crystal, space group, method, net spin moment [Bohr magnetons per atom]
W24HfO50, P3, r2SCAN+U, 0.0